Simulation summary

Task: estimate the r2SCAN+rVV10 result for a surface Ru atom (bonded to O and 9 Ru, and to S of the adsorbate; 1.1 Å below the adsorbate-free surface's top heavy atom; one of 2 alike) beside intact adsorbed SF4 on Ru(0001), with a quarter layer of O in hcp hollows (2×2) (coverage 0.99 per nm²) (remark: at best metastable, as a reacted form is lower; a bond of the surface opens).
Answer: bond distance R(Ru–O) 2.02 Å, shortest Ru–Ru bond length 2.62 Å, upper end of the Ru–Ru bond-length range 2.81 Å and Ru–S bond length to the adsorbate 2.35 Å